Calculations on Ca2AgZn2 in Immm with DFT-PBEsol yield a room-temperature resistivity of 15.3 uOhm cm.
With DFT-PBEsol, we obtain for IrCuSn4 in P4/mmm a room-temperature resistivity of 17.0 uOhm cm.